formula & symmetry & theory & bulk modulus [GPa] \\
\hline
trigonal Y$_3$IrAg$_2$ & P$\bar{3}$m1, No. 164 & HSE & 88 \\